Within binary-encounter-Bethe (BEB) theory on G0W0 levels//ωB97X-D3(BJ), gaseous InMe2(StBu) (name: (tert-butanethiolato)dimethylindium) (remark: not checked against measurements) is found to have an electron energy at the peak of the ionization cross section of 70 eV.
Within binary-encounter-Bethe (BEB) theory on G0W0 levels//ωB97X-D3(BJ), gaseous AlCl(NMe3) (name: chloro(trimethylamine)aluminium) (remark: not checked against measurements) is found to have an electron energy at the peak of the ionization cross section of 66 eV.
gaseous SnMe3(dmae) (name: (2-dimethylaminoethoxo)trimethyltin) was studied in binary-encounter-Bethe (BEB) theory on G0W0 levels//ωB97X-D3(BJ) (remark: not checked against measurements), where its electron energy at the peak of the ionization cross section equals 72 eV.
Within binary-encounter-Bethe (BEB) theory on G0W0 levels//ωB97X-D3(BJ), gaseous Si(OtBu)2 (name: bis(tert-butoxo)silicon) (remark: not checked against measurements) is found to have an electron energy at the peak of the ionization cross section of 75 eV.
gaseous Si(allyl)H3 (name: (allyl)silane) was studied in binary-encounter-Bethe (BEB) theory on G0W0 levels//ωB97X-D3(BJ) (remark: not checked against measurements), where its electron energy at the peak of the ionization cross section equals 68 eV.
gaseous SiF3(NEtMe) (name: (ethylmethylamino)trifluorosilane) was studied in binary-encounter-Bethe (BEB) theory on G0W0 levels//ωB97X-D3(BJ) (remark: not checked against measurements), where its electron energy at the peak of the ionization cross section equals 90 eV.
Within binary-encounter-Bethe (BEB) theory on G0W0 levels//ωB97X-D3(BJ), gaseous Sb(SiMe3)2 (name: bis(trimethylsilyl)antimony) (remark: not checked against measurements) is found to have an electron energy at the peak of the ionization cross section of 62 eV.
gaseous SiHMe2Cl (name: chlorodimethylsilane) was studied in binary-encounter-Bethe (BEB) theory on G0W0 levels//ωB97X-D3(BJ) (remark: not checked against measurements), where its electron energy at the peak of the ionization cross section equals 68 eV.
gaseous SiF3(O2CH) (name: trifluoro(formato)silane) was studied in binary-encounter-Bethe (BEB) theory on G0W0 levels//ωB97X-D3(BJ) (remark: not checked against measurements), where its electron energy at the peak of the ionization cross section equals 108 eV.
Within binary-encounter-Bethe (BEB) theory on G0W0 levels//ωB97X-D3(BJ), gaseous TeH(SMe) (name: hydrido(methanethiolato)tellurium) (remark: not checked against measurements) is found to have an electron energy at the peak of the ionization cross section of 58 eV.
Within binary-encounter-Bethe (BEB) theory on G0W0 levels//ωB97X-D3(BJ), gaseous Si(CH2Ph)Cl3 (name: (benzyl)trichlorosilane) (remark: not checked against measurements) is found to have an electron energy at the peak of the ionization cross section of 70 eV.
gaseous (CF3)2C=CH2 (name: hexafluoroisobutene) was studied in binary-encounter-Bethe (BEB) theory on G0W0 levels//ωB97X-D3(BJ) (remark: not checked against measurements), where its electron energy at the peak of the ionization cross section equals 110 eV.
gaseous AsH2Cl (name: chloroarsine) was studied in binary-encounter-Bethe (BEB) theory on G0W0 levels//ωB97X-D3(BJ) (remark: not checked against measurements), where its electron energy at the peak of the ionization cross section equals 62 eV.
gaseous GaMe(NMe3) (name: methyl(trimethylamine)gallium) was studied in binary-encounter-Bethe (BEB) theory on G0W0 levels//ωB97X-D3(BJ) (remark: not checked against measurements), where its electron energy at the peak of the ionization cross section equals 70 eV.
Within binary-encounter-Bethe (BEB) theory on Hartree-Fock orbitals with an ωB97M-V threshold, gaseous Sn(hmds)(OH) (name: (bis(trimethylsilyl)amido)(hydroxo)tin) (remark: not checked against measurements) is found to have an electron energy at the peak of the ionization cross section of 72 eV.
Within binary-encounter-Bethe (BEB) theory on G0W0 levels//ωB97X-D3(BJ), gaseous GaMe(NMe2)2 (name: bis(dimethylamido)(methyl)gallium) (remark: not checked against measurements) is found to have an electron energy at the peak of the ionization cross section of 74 eV.
Within binary-encounter-Bethe (BEB) theory on G0W0 levels//ωB97X-D3(BJ), gaseous SiF3(NH2) (name: aminotrifluorosilane) (remark: not checked against measurements) is found to have an electron energy at the peak of the ionization cross section of 104 eV.
Within binary-encounter-Bethe (BEB) theory on G0W0 levels//ωB97X-D3(BJ), gaseous Bi(SH) (name: (sulfanyl)bismuth) (remark: not checked against measurements) is found to have an electron energy at the peak of the ionization cross section of 51 eV.
Within binary-encounter-Bethe (BEB) theory on G0W0 levels//ωB97X-D3(BJ), gaseous MgCl(OEt) (name: chloro(ethoxo)magnesium) (remark: not checked against measurements) is found to have an electron energy at the peak of the ionization cross section of 71 eV.
Within binary-encounter-Bethe (BEB) theory on G0W0 levels//ωB97X-D3(BJ), gaseous AlH2(iBu) (name: dihydrido(isobutyl)aluminium) (remark: not checked against measurements) is found to have an electron energy at the peak of the ionization cross section of 67 eV.
gaseous SiMe2Et (name: ethyldimethylsilicon) was studied in binary-encounter-Bethe (BEB) theory on G0W0 levels//ωB97X-D3(BJ) (remark: not checked against measurements), where its electron energy at the peak of the ionization cross section equals 67 eV.
gaseous InCpMe (name: (cyclopentadienyl)(methyl)indium) was studied in binary-encounter-Bethe (BEB) theory on G0W0 levels//ωB97X-D3(BJ) (remark: not checked against measurements), where its electron energy at the peak of the ionization cross section equals 70 eV.
Within binary-encounter-Bethe (BEB) theory on G0W0 levels//ωB97X-D3(BJ), gaseous Si2 (name: disilicon) (remark: not checked against measurements) is found to have an electron energy at the peak of the ionization cross section of 44 eV.
gaseous PH(NH2) (name: amidohydridophosphorus) was studied in binary-encounter-Bethe (BEB) theory on G0W0 levels//ωB97X-D3(BJ) (remark: not checked against measurements; a structure keeps a stray imaginary mode), where its electron energy at the peak of the ionization cross section equals 64 eV.
gaseous SnMe(NMe2) (name: (dimethylamido)(methyl)tin) was studied in binary-encounter-Bethe (BEB) theory on G0W0 levels//ωB97X-D3(BJ) (remark: not checked against measurements), where its electron energy at the peak of the ionization cross section equals 65 eV.
gaseous As(NEt2)2(OH) (name: bis(diethylamino)(hydroxy)arsine) was studied in binary-encounter-Bethe (BEB) theory on Hartree-Fock orbitals with an ωB97M-V threshold (remark: not checked against measurements), where its electron energy at the peak of the ionization cross section equals 77 eV.
Within binary-encounter-Bethe (BEB) theory on G0W0 levels//ωB97X-D3(BJ), gaseous SnEt2Cl2 (name: dichlorodiethyltin) (remark: not checked against measurements) is found to have an electron energy at the peak of the ionization cross section of 68 eV.
gaseous Ge(OEt) (name: ethoxogermanium) was studied in binary-encounter-Bethe (BEB) theory on G0W0 levels//ωB97X-D3(BJ) (remark: not checked against measurements), where its electron energy at the peak of the ionization cross section equals 68 eV.
gaseous SiH2(nBu) (name: butyldihydridosilicon) was studied in binary-encounter-Bethe (BEB) theory on G0W0 levels//ωB97X-D3(BJ) (remark: not checked against measurements), where its electron energy at the peak of the ionization cross section equals 67 eV.
Within binary-encounter-Bethe (BEB) theory on G0W0 levels//ωB97X-D3(BJ), gaseous InF2(OH) (name: difluoro(hydroxo)indium) (remark: not checked against measurements) is found to have an electron energy at the peak of the ionization cross section of 109 eV.
gaseous GeH2(CO) (name: carbonyldihydridogermanium) was studied in binary-encounter-Bethe (BEB) theory on G0W0 levels//ωB97X-D3(BJ) (remark: not checked against measurements), where its electron energy at the peak of the ionization cross section equals 65 eV.